| Crystal | Case | Method | Remark | P 2p XPS chemical shift vs. P on the Si site (q = +1) [eV] |
|---|---|---|---|---|
| 4H-SiC | Cl replacing C adjacent to P replacing Si, 4H polytype, charge +2, on the C site with 4 Si at 1.89 Å and the Si site with 4 C at 1.89 to 1.90 Å, atom: P with 3 C at 1.80 to 1.81 Å and 2 Si at 2.42 to 2.44 Å, part of the defect | PBEsol ΔSCF on r2SCAN geometries | such values missed their lab check, which had only other elements | -1.43 |